Computed values

compound  space group  case  method  remark  result
adsorbate-free Cu(100)  -  Si atom (in Cl5Si2; bonded to 3 Cl and Si) of reacted Si2Cl6 (split into Cl5Si2 (on Cu) and Cl (on Cu)), coverage 0.99 per nm²  r2SCAN on r2SCAN+rVV10 geometries  other products may be lower  Bader charge of Si (ground state) 1.87 e; Bader charge of Si (with the core hole, counting its charge) 1.22 e; adsorbate's gain of Bader electrons with the core hole (which overstates the charge transfer) 0.75
Si(111) slab with every first-layer Si singly terminated by H  -  surface Si atom (bonded to H and 2 Si, and to S of the adsorbate; 0.3 Å above the adsorbate-free surface's top heavy atom) beside adsorbed atomic S, coverage 0.87 per nm²  r2SCAN on r2SCAN+rVV10 geometries  at best metastable, as a reacted form is lower; a bond of the surface opens  Bader charge of Si (ground state) 1.23 e; Bader charge of Si (with the core hole, counting its charge) -0.02 e
surface-hydroxylated m-ZrO₂(-111) (4.5 OH_br/nm²)  -  Si atom (bonded to 3 O and C, and to O of the surface) of intact adsorbed Si(nPr)(OMe)3, coverage 0.75 per nm²  r2SCAN on r2SCAN+rVV10 geometries  a bond of the surface opens  Bader charge of Si (ground state) 3.10 e; Bader charge of Si (with the core hole, counting its charge) 2.85 e; adsorbate's gain of Bader electrons with the core hole (which overstates the charge transfer) 0.29
hexagonal boron nitride  -  C replacing N next to Si replacing B, at the measured lattice, charge 0, atom: Si with 1 C at 1.64 Å and 2 N at 1.64 Å, part of the defect  r2SCAN meta-GGA  -  Bader charge of Si (ground state) 2.83 e
bare 4H-SiC(11-20)  -  surface Si atom (bonded to 3 C, and to C of the adsorbate; 0.1 Å below the adsorbate-free surface's top heavy atom; Si-C 1.80 to 1.94 Å, Si-adsorbate C 1.88 Å) beside intact adsorbed aniline, coverage 0.93 per nm²  r2SCAN on r2SCAN+rVV10 geometries  -  Bader charge of Si (ground state) 2.78 e; Bader charge of Si (with the core hole, counting its charge) 1.92 e
bare GaN(10-10)  -  Si atom (in H7NSi3; bonded to 2 H and N, and to N of the surface; one of 2 alike) of reacted trisilylamine (split into H7NSi3 (on N) and 2 × H (on Ga)), coverage 1.01 per nm²  r2SCAN on r2SCAN+rVV10 geometries  other products may be lower  Bader charge of Si (ground state) 2.84 e; Bader charge of Si (with the core hole, counting its charge) 2.33 e; adsorbate's gain of Bader electrons with the core hole (which overstates the charge transfer) 0.47
amorphous InGaZnO₄ surface with OH at an areal density of 6.9 nm⁻²  -  Si atom (bonded to 2 H and 2 N, and to O of the surface) of intact adsorbed SiH2(NEt2)2, coverage 0.43 per nm²  r2SCAN on r2SCAN+rVV10 geometries  one small patch, and a learned potential made the glass; the surface is metastable, as it has a lower form; at best metastable, as a reacted form is lower; a bond of the surface opens  Bader charge of Si (ground state) 2.94 e; Bader charge of Si (with the core hole, counting its charge) 2.52 e; adsorbate's gain of Bader electrons with the core hole (which overstates the charge transfer) 0.29
buckled-dimer Si₀.₅Ge₀.₅(100)p(2×2) surface without adsorbates  -  surface Si atom (bonded to Si and 2 Ge, and to C of the adsorbate; 0.5 Å below the adsorbate-free surface's top heavy atom) beside intact adsorbed C2H4, coverage 0.82 per nm²  r2SCAN on r2SCAN+rVV10 geometries  one random arrangement of the alloy  Bader charge of Si (ground state) 0.76 e; Bader charge of Si (with the core hole, counting its charge) -0.36 e
silanol-terminated SiO₂ (α-cristobalite, (101) face) with 4.9 single ≡Si–OH sites per nm²  -  Si atom (in C10H28GeO2SbSi2; bonded to 3 C and Sb; one of 2 alike) of the adsorbed product of the step O-Ge(OEt)3* + Sb(SiMe3)3 → O-Ge(OEt)2(Sb(SiMe3)2)* + SiMe3(OEt) (earlier: Ge(OEt)4 binds at O-H and loses OEt as EtOH), coverage 0.61 per nm²  r2SCAN on r2SCAN+rVV10 geometries  the product may have lower forms; less sure, as electrons probably drifted into a level that the hole pulls down  Bader charge of Si (with the core hole, counting its charge) 1.23 e; adsorbate's gain of Bader electrons with the core hole (which overstates the charge transfer) 0.07
ScAl  Pm-3m  Si on Al's site  r2SCAN meta-GGA  -  Bader charge of Si -1.97 e; magnetic moment of Si 0 μB; relaxation volume -3.5 Å³; shortest Si-Sc distance 2.86 Å; shortest Si-Al distance 3.44 Å
Ir(111) slab with a p(2×2) array of O adatoms in threefold fcc positions (¼ monolayer)  -  Si atom (bonded to O and 3 C) of intact adsorbed SiMe3(OH), coverage 0.98 per nm²  r2SCAN on r2SCAN+rVV10 geometries  -  Bader charge of Si (ground state) 2.88 e; Bader charge of Si (with the core hole, counting its charge) 2.21 e; adsorbate's gain of Bader electrons with the core hole (which overstates the charge transfer) 0.26
hydroxylated alpha-phase Al₂O₃ (0001) with 15.3 × 10¹⁴ bridging OH groups per cm²  -  Si atom (in SiH; bonded to H, and to 3 O of the surface) of the adsorbed product of the step O-H* + (O)2SiHCl* → (O)3SiH* + HCl (earlier: SiHCl3 binds at O-H and loses Cl as HCl, then the grafted group loses Cl as HCl to another O-H), coverage 0.73 per nm²  r2SCAN on r2SCAN+rVV10 geometries  the product may have lower forms  Bader charge of Si (ground state) 3.07 e; Bader charge of Si (with the core hole, counting its charge) 2.97 e; adsorbate's gain of Bader electrons with the core hole (which overstates the charge transfer) 0.62
aluminum nitride (AlN)  -  Si replacing Al next to Si replacing Al, charge 0, atom: Si with 3 N at 1.79 to 1.80 Å and 2 Al at 2.40 to 2.41 Å, part of the defect  r2SCAN meta-GGA  -  Bader charge of Si (ground state) 1.59 e
hafnon (hafnium silicate)  -  oxygen divacancy, charge +2  r2SCAN meta-GGA  the vacancy's electrons may be shared out unevenly  Bader charge of Si (one atom 1.1 Å from the defect's centre) 1.63 e; Bader charge of Hf (one atom 2.1 Å from the defect's centre) 2.66 e; Bader charge of O (mean over 4 atoms 2.5 Å from the defect's centre) -1.48 e; Bader charge of O (mean over 2 atoms 3.0 Å from the defect's centre) -1.49 e; Bader charge of Hf (mean over 2 atoms 3.5 Å from the defect's centre) 2.69 e; Bader charge of O (mean over 4 atoms 3.7 Å from the defect's centre) -1.48 e
pristine TiN(100)  -  Si atom (in C4H13N2Si; bonded to H and 2 N, and to Ti of the surface) of the adsorbed product of the step SiH(NMe2)3 → SiH(NMe2)2* + NMe2*, coverage 0.86 per nm²  r2SCAN on r2SCAN+rVV10 geometries  the program warned about the relaxation's electronic state; the product may have lower forms; the hole is probably overscreened in this small cell  Bader charge of Si (with the core hole, counting its charge) 1.43 e; adsorbate's gain of Bader electrons with the core hole (which overstates the charge transfer) 0.65
adsorbate-free Ta(110)  -  Si atom (in C3H9Si; bonded to 3 C, and to 3 Ta of the surface) of reacted SiHMe3 (split into C3H9Si (on Ta) and H (on Ta)), coverage 0.81 per nm²  r2SCAN on r2SCAN+rVV10 geometries  other products may be lower  Bader charge of Si (ground state) 1.55 e; Bader charge of Si (with the core hole, counting its charge) 0.74 e; adsorbate's gain of Bader electrons with the core hole (which overstates the charge transfer) 0.80